Calculated properties

Within PET-OMat-S (machine-learned potential), a free-standing 2D crystal of Bi2Sb3AsSe2Te7 is found to have an energy of mixing from Bi2Sb4Se2Te7 and Bi2As4Se2Te7 as such sheets of 5.765 meV/atom.